gas-phase reaction SiH(CH$_3$)$_3$ + HCl → SiCl(CH$_3$)$_3$ + H$_2$; ωB97X-D3(BJ); Δ‡S at 298 K and 1 bar (singlet PES, referenced to separated reactants): -138.0 J/(mol K); ΔE$_{ZPE}$ (singlet TS minus separated reactants): 3.8 kJ/mol
gaseous SnMeCl2, name: dichloro(methyl)tin; CCSD(T)//ωB97X-D3(BJ) (remark: not checked against measurements); IP_vert: 8.72 eV; adiabatic IE: 7.78 eV; vertical electron affinity EA_v: 2.49 eV; adiabatic electron affinity: 3.17 eV; VDE of the anion: 3.61 eV
wurtzite Al0.75Sc0.25N with Ca on 4.17% of the cation sites and Hf on 4.17% of the cation sites, stress-free, one quasi-random Al32Sc12Hf2Ca2N48 cell; PBEsol (remark: the same calculation in HSE06 missed its lab check); calculated band gap E$_g$ (counting any defect levels): 2.97 eV
(Ca, Ta) co-doped layered hexagonal GaN with 4.17% Ca and 2.08% Ta on the cation sites, layers held flat, fully relaxed, single Ga$_{45}$Ca$_2$TaN$_{48}$ SQS; r2SCAN+rVV10; effective coordination number of nitrogen: 3.6; d$_{mean}$(N), bond length: 1.955 Å
InGaZnO$_4$ in a low-density amorphous state at 4.75 g/cm³, In atom (bonded to 5 O at 2.06 to 2.40 Å), no defects, quench #5; r2SCAN with semicore states (remark: such values missed their lab check, which had only other elements; a learned potential made the glass); QCC C_Q for In-115: 179 MHz
reaction in which H$_2$O$_2$ in water oxidizes the gallium–arsenic bond of the GaAs model cluster Ga(OH)$_2$(H$_2$O)-AsH$_2$, 1 mol L⁻¹ etchant, stepwise oxidation mechanism, no extra explicit waters; ωB97M-V/SMD//B3LYP-D4 (remark: this method missed its lab check; B3LYP-D4 and ωB97M-V disagree, so the saddle may be misplaced; probably too high, as this functional overestimates saddles with a long O-O bond; the metal has fewer neighbors than in many solids, so may react far more easily than its film; the metal may hold too few waters; ωB97M-V's barriers on metals are below measured ones); gas-phase electronic contribution to the activation free energy at 25 °C: 24.6 kJ/mol; implicit solvation contribution to the free energy barrier at 25 °C: 51.2 kJ/mol; ΔZPE term of the free-energy barrier ΔG‡ at 25 °C: 3.6 kJ/mol; ΔH$_{therm}$ contribution to ΔG‡(25 °C): -3.6 kJ/mol; -TΔS term in the Gibbs free energy barrier at 25 °C: 49.9 kJ/mol
O-transfer step from adsorbed CH$_3$C(CH)NC(CH$_3$)(O)NC(CH$_2$)CH$_2$ to the Cu(111) surface, CH$_3$C(CH)NC(CH$_3$)(O)NC(CH$_2$)CH$_2$* → CH$_3$C(CH)NC(CH$_3$)NC(CH$_2$)CH$_2$* + O*; rev-vdW-DF2 (remark: not checked against measurements); energy of reaction with all species adsorbed separately: -0.64 eV
solid Sb4O6 (SMILES [O]1[Sb]2[O][Sb]3[O][Sb]1[O][Sb]([O]2)[O]3), molecular crystal, space group Fd-3m, 2 formula units per primitive cell; rev-vdW-DF2; Sb-O bond length (avg.): 2.015 Å; shortest intermolecular d(Sb···O): 2.88 Å; closest intermolecular Sb···Sb contact: 3.94 Å; closest intermolecular O···O contact: 2.94 Å
amorphous Ga-Zn oxide (Ga:Zn = 1:5), Zn atom (neighbours O at 1.82, 1.89 and 1.95 Å; nearest metal Ga at 2.66 Å; 2.43 Å from the defect) at an O vacancy (charge +2; the missing O was bonded to 4 Zn; nearest metals Zn at 2.4 Å, Zn at 2.5 Å, Zn at 2.5 Å, Zn at 2.7 Å and Zn at 3.6 Å); r2SCAN (remark: such values missed their lab check; a learned potential made the glass); electric quadrupole interaction constant C_Q(⁶⁷Zn): 52.5 MHz; EFG asymmetry parameter η: 0.62
clean GaN(10-10), reaction NH3(g) → NH2* + H* (dissociative adsorption; NH2 goes to the Ga atom and H to the N atom) at two bonded surface atoms (bare Ga and bare N), 1.32 nm² cell; RPBE//r2SCAN+rVV10 (remark: not checked against measurements); precursor-state adsorption energy before reaction (negative = bound): -1.04 eV
diamond(100) slab with O surface coverage of 15.8 atoms per square nanometre, built from the bare (2×1) surface with symmetric dimers, reaction O(g) → O(surface), 1.01 nm² surface cell; rev-vdW-DF2//r2SCAN+rVV10 (remark: r2SCAN+rVV10 missed its lab check on metals; a rebuilt layer, which a real surface needn't reach; r2SCAN+rVV10's magnetism here may be an artefact); mean ΔE$_{rxn}$ from zero up to this coverage: -6.01 eV
hydroxylated wurtzite ZnO(0001), with 5.6 bridging OH per nm², In atom (in C2H6In; bonded to 2 C, and to 2 O of the surface) of the adsorbed product of the step O-H* + InMe3 → O-InMe2* + CH4, coverage 0.92 per nm²; PBEsol ΔSCF on r2SCAN+rVV10 geometries (remark: not checked against measurements; the slab has an unscreened polarization field; the product may have lower forms); BE(In 3d5/2) − BE(In 3d5/2, In bonded to 3 C in gaseous InMe3): -3.17 eV
non-polar orthorhombic (Pbcn) HfO2 with La on 6.25% of the cation sites and compensating vacancies on 1.56% of the O sites, stress-free, one quasi-random Hf30La2O63 cell; PBEsol (remark: not checked against measurements); total energy relative to the ferroelectric orthorhombic phase (Pca21): 73.0 meV per formula unit
H_i in a-In-Ga-Zn-O (In:Ga:Zn = 1:4:1), mean of O bonded to 2 Ga and 1 Zn; r2SCAN (remark: a learned potential made the glass; not checked against measurements); energy relative to the mean O site, charge state +1: -0.02 eV
Si vacancy near the interface of SiO2 on 4H-SiC(11-20), 0.7 Å into the 4H-SiC from interface 2, at a site bonded to 3 C + 1 O; HSE06 (remark: one site in one model; the defect moves or rebonds away from this site); net spin magnetic moment in charge state +2: 0.00 Bohr magnetons; minimum cross-vacancy O-C distance, q = +2: 1.34 Å
gaseous SnH2(py), name: dihydrido(pyridine)tin; binary-encounter-Bethe (BEB) theory on Hartree-Fock orbitals with an ωB97M-V threshold (remark: not checked against measurements); electron-impact ionisation rate coefficient for Maxwellian electrons at kT = 2 eV: 1.5e-15 m³/s; electron-impact ionisation rate coefficient for Maxwellian electrons at kT = 3 eV: 7.9e-15 m³/s; electron-impact ionisation rate coefficient for Maxwellian electrons at kT = 5 eV: 3.6e-14 m³/s; electron-impact ionisation rate coefficient for Maxwellian electrons at kT = 10 eV: 1.5e-13 m³/s